## reduced-density amorphous InGaZnO4 (ρ = 5.53 g cm⁻³), O atom (bonded to 1 In, 1 Ga and 2 Zn at 1.85 to 2.41 Å), defect-free, quenched sample 2
LAK on r²SCAN geometries results
remark: such values missed their lab check; a learned potential made the glass
¹⁷O quadrupolar coupling constant C_Q: 3.65 MHz